{"formula": "Al in fcc Cu at the Σ = 11 symmetric tilt boundary, GB plane (332), rotation axis [1-10]", "case": "Cu substitutional site, 1.4 Å off the boundary plane, 1 solute/1.20 nm²", "xc": "r2SCAN", "remark": "this method missed its lab check", "energy change on moving the solute from a substitutional site in bulk Cu to the segregation site [eV]": -0.03}